DFT results

DFT (PBEsol) predicts that tetragonal CuPdSn [I4/mmm] has a bulk modulus of 133 GPa.